Calculations on Ba2IrNiO6 (Fm-3m) with r2SCAN yield a maximum local spin moment of 1.763 μB.